DFT results

* tetragonal Pt4Te3S (space group I-42m): PET-OMAD-S (machine-learned potential) (remark: doubtful: the cell and its end members may not have kept one structure) energy of mixing from PtS and PtTe in the P42/mmc structure 67.36 meV/atom